{"compound": "CoNi7Si8", "space_group": "No. 2", "system": "(010)-oriented surface, outermost layer Si, subsurface Ni, Si, Ni, Ni, Si and Co", "method": "r2SCAN", "Si surface-atom displacement along the outward normal, referenced to the slab center [angstrom]": -0.67}
{"compound": "Co3Sn2S2", "space_group": "No. 166", "system": "(10-11)-oriented surface, outermost layer a half layer of CoSn, subsurface S", "method": "r2SCAN", "Sn surface-atom displacement along the outward normal, referenced to the slab center [angstrom]": -0.09, "Co surface-atom displacement along the outward normal, referenced to the slab center [angstrom]": -0.20}